First-principles data

When the (111) surface of La2MgPtO6 (P21/c) (ending in O over 3 O) is calculated with DFT-r2SCAN, the outward relaxation of surface O atoms relative to the slab center is -0.19 angstrom.

When the (110) surface of BaRh2 (Fd-3m) (ending in half a plane of Rh over BaRh) is calculated with DFT-r2SCAN, the outward relaxation of surface Rh atoms relative to the slab center is -0.41 angstrom.

We ran r2SCAN+rVV10 on the (100) facet of RbNaS (P4/nmm) (top layer half a layer of RbNaS, then RbNaS) and found that its outward relaxation of surface Rb atoms relative to the slab center is 0.02 angstrom, its outward relaxation of surface Na atoms relative to the slab center is -0.03 angstrom and its outward relaxation of surface S atoms relative to the slab center is -0.26 angstrom.

When the (100) facet of C15 NbBe₂ (top layer half a layer of Nb, then 2 Be) is calculated with DFT-r2SCAN, the outward relaxation of surface Nb atoms relative to the slab center is -0.25 angstrom.

When the (101̄) facet of Sr₅CaSe₆ (C2/m) (top layer Sr₅CaSe₆, then Sr₅CaSe₆) is calculated with r2SCAN+rVV10, the outward relaxation of surface Se atoms relative to the slab center is 0.02 angstrom, the outward relaxation of surface Sr atoms relative to the slab center is -0.05 angstrom and the outward relaxation of surface Ca atoms relative to the slab center is -0.17 angstrom.

When the (102) facet of GdCuAs₂ (P4/nmm) (top layer CuAs, then Gd) is calculated with DFT-r2SCAN, the outward relaxation of surface As atoms relative to the slab center is 0.00 angstrom and the outward relaxation of surface Cu atoms relative to the slab center is -0.36 angstrom.

We ran DFT-r2SCAN on the (001) facet of MnRhSi (Pnma) (top layer Mn, then Si) and found that its outward relaxation of surface Mn atoms relative to the slab center is -0.17 angstrom.

We ran r2SCAN+rVV10 on the (100) facet of MgHg₂Cd₂Se₅ (I4̄m2) (top layer MgHg₂Cd₂Se₅, then MgHg₂Cd₂Se₅) and found that its outward relaxation of surface Mg atoms relative to the slab center is -0.46 angstrom, its outward relaxation of surface Hg atoms relative to the slab center is -0.57 angstrom and its outward relaxation of surface Cd atoms relative to the slab center is -0.55 angstrom.

When the (101) facet of FeGa₄Al (I4/mcm) (top layer half a layer of Ga₂Al, then Ga, Fe, Ga, Ga₂Al and Ga) is calculated with DFT-r2SCAN, the outward relaxation of surface Al atoms relative to the slab center is -0.10 angstrom.

When the (110) facet of B2 HoRh (top layer HoRh, then HoRh) is calculated with DFT-r2SCAN, the outward relaxation of surface Ho atoms relative to the slab center is 0.06 angstrom and the outward relaxation of surface Rh atoms relative to the slab center is -0.21 angstrom.

We ran DFT-r2SCAN on the (103) facet of TbMnSi (P4/nmm) (top layer Si, then Tb, Mn and Si) and found that its outward relaxation of surface Si atoms relative to the slab center is -0.21 angstrom.

We ran DFT-r2SCAN on the (103) facet of ZrNb₂C₃ (Immm) (top layer ZrNb₂C₃, then ZrNb₂C₃) and found that its outward relaxation of surface C atoms relative to the slab center is 0.00 angstrom, its outward relaxation of surface Nb atoms relative to the slab center is -0.17 angstrom and its outward relaxation of surface Zr atoms relative to the slab center is -0.01 angstrom.

We ran DFT-r2SCAN on the (001) facet of BaAl₂Ge₂ (I4/mmm) (top layer half a layer of Ba, then Ge) and found that its outward relaxation of surface Ba atoms relative to the slab center is -0.55 angstrom.

We ran r2SCAN+rVV10 on the (20-1) surface of C6H8Cl2CuN2 (C2/m) (ending in Cl over 2 H) and found that its outward relaxation of surface Cl atoms relative to the slab center is -0.03 angstrom.

We ran DFT-r2SCAN on the (10-10) surface of Sr2Pt3In4 (P-62m) (ending in PtIn over Sr) and found that its outward relaxation of surface In atoms relative to the slab center is -0.09 angstrom and its outward relaxation of surface Pt atoms relative to the slab center is -0.30 angstrom.

We ran DFT-r2SCAN on the (001) facet of NdGeSi (Imma) (top layer Ge, then Nd) and found that its outward relaxation of surface Ge atoms relative to the slab center is -0.27 angstrom.

When the (110) facet of YBO₃ (Cmcm) (top layer O, then B and Y₂BO₅) is calculated with DFT-r2SCAN, the outward relaxation of surface O atoms relative to the slab center is 0.00 angstrom.

When the (110) surface of Ta5Si (Cmmm) (ending in half a plane of Si over Ta) is calculated with DFT-r2SCAN, the outward relaxation of surface Si atoms relative to the slab center is -0.42 angstrom.

We ran DFT-r2SCAN on the (011) facet of Y₂AlSi₂ (Immm) (top layer YSi, then Al) and found that its outward relaxation of surface Si atoms relative to the slab center is 0.02 angstrom and its outward relaxation of surface Y atoms relative to the slab center is 0.01 angstrom.

We ran r2SCAN+rVV10 on the (010) facet of orthorhombic CsPbBr₃ (Pnma) (top layer half a layer of Pb, then Br) and found that its outward relaxation of surface Pb atoms relative to the slab center is -0.12 angstrom.

When the (001) facet of L10 TiIr (top layer half a layer of Ti, then Ir) is calculated with DFT-r2SCAN, the outward relaxation of surface Ti atoms relative to the slab center is -0.38 angstrom.

We ran DFT-r2SCAN on the (12̄1) facet of Rb₄CuSi₂O₇ (P1̄) (top layer O (out of SiO), then Si (out of SiO) and RbO) and found that its outward relaxation of surface O atoms relative to the slab center is -0.30 angstrom.

We ran DFT-r2SCAN on the (103) facet of LuGa₂ (Imma) (top layer Lu, then 2 Ga) and found that its outward relaxation of surface Lu atoms relative to the slab center is -0.32 angstrom.

We ran r2SCAN+rVV10 on the (110) facet of SrBi₃ (Pm3̄m) (top layer half a layer of SrBi, then 2 Bi) and found that its outward relaxation of surface Sr atoms relative to the slab center is -0.21 angstrom and its outward relaxation of surface Bi atoms relative to the slab center is -0.30 angstrom.

We ran DFT-r2SCAN on the (112̄0) facet of Sc₄Pd₂CuGa (R3̄m) (top layer Sc₄Pd₂CuGa, then Sc₄Pd₂CuGa) and found that its outward relaxation of surface Ga atoms relative to the slab center is 0.11 angstrom, its outward relaxation of surface Sc atoms relative to the slab center is 0.04 angstrom, its outward relaxation of surface Pd atoms relative to the slab center is -0.29 angstrom and its outward relaxation of surface Cu atoms relative to the slab center is -0.25 angstrom.

We ran r2SCAN+rVV10 on the (101) facet of Bi₃AsTe₃ (P2₁/m) (top layer Bi, then AsTe₃) and found that its outward relaxation of surface Bi atoms relative to the slab center is -0.14 angstrom.

When the (100) facet of YRuSi (Pnma) (top layer Si, then Ru) is calculated with DFT-r2SCAN, the outward relaxation of surface Si atoms relative to the slab center is 0.00 angstrom.

We ran r2SCAN+U on the (101) facet of BaNiPdO₄ (Imma) (top layer half a layer of Ni, then Ba) and found that its outward relaxation of surface Ni atoms relative to the slab center is -0.71 angstrom.

When the (130) surface of LiWSbO6 (Pbcn) (ending in half a plane of O over half a plane of O and O) is calculated with DFT-r2SCAN, the outward relaxation of surface O atoms relative to the slab center is 0.11 angstrom.

We ran DFT-r2SCAN on the (10-10) surface of NiPt3 (P63/mmc) (ending in NiPt over 2 Pt) and found that its outward relaxation of surface Ni atoms relative to the slab center is -0.26 angstrom and its outward relaxation of surface Pt atoms relative to the slab center is -0.20 angstrom.

We ran DFT-r2SCAN on the (100) facet of Bi₂Ru₂O₇ pyrochlore (top layer half a layer of Bi₂Ru₂, then O) and found that its outward relaxation of surface Bi atoms relative to the slab center is -0.28 angstrom and its outward relaxation of surface Ru atoms relative to the slab center is -0.48 angstrom.

We ran DFT-r2SCAN on the (100) surface of Pt5InP (P4/mmm) (ending in half a plane of Pt2In over Pt3P) and found that its outward relaxation of surface Pt atoms relative to the slab center is -0.26 angstrom and its outward relaxation of surface In atoms relative to the slab center is -0.12 angstrom.